We ran r²SCAN on Pr3Co4Sn13 in Pm-3n and found that its density of states at the Fermi energy is 0.36 per eV per atom.

When La2Cu3Ga4Sn in P-4m2 is calculated with r²SCAN, the density of states at the Fermi energy is 0.37 per eV per atom.

When Ti2Bi in Cmcm is calculated with r²SCAN, the density of states at the Fermi energy is 0.78 per eV per atom.

When Ag4MnCl6F in F-43m is calculated with r2SCAN+U+rVV10, the density of states at the Fermi energy is 0.38 per eV per atom.

When Ba2ZnIn2 in C2/m is calculated with r²SCAN, the density of states at the Fermi energy is 0.68 per eV per atom.

We ran r²SCAN on ScWB4 in Immm and found that its density of states at the Fermi energy is 0.27 per eV per atom.

When Zr3Te in P42/n is calculated with r²SCAN, the density of states at the Fermi energy is 0.75 per eV per atom.

When V2MnFe in P4/mmm is calculated with r²SCAN, the density of states at the Fermi energy is 0.40 per eV per atom.